EuIr3Pb6 (space group Cmcm, orthorhombic) was studied in PBE+U, where its lattice constant a equals 8.420 Å, its lattice constant b equals 27.58 Å and its lattice constant c equals 4.494 Å.

Eu2Zn5Si3 (space group P4mm, tetragonal) was studied in PBE+U, where its lattice constant a equals 4.232 Å and its lattice constant c equals 10.63 Å.

Within PBEsol, ZrNb5CN5 (space group P4mm) (-0.8% uniaxial strain along [001]) is found to have a lattice constant a of 3.130 Å, a lattice constant c of 13.18 Å, a density of 8.203 g/cm³, a mean distance to the nearest neighbour of 2.162 Å, a shortest distance from C to its first shell of neighbours of 2.113 Å and a longest distance from C to its first shell of neighbours of 2.213 Å.

hexagonal cadmium telluride (space group P63mc, hexagonal) was studied in PBEsol, where its lattice constant a equals 4.569 Å, its lattice constant c equals 7.494 Å, its density equals 5.884 g/cm³ and its mean distance to the nearest neighbour equals 2.801 Å. In the lab, it shows a = 4.57, c = 7.47 Å (hexagonal) and a density of 5.9 g/cm³ (wurtzite, 300 K).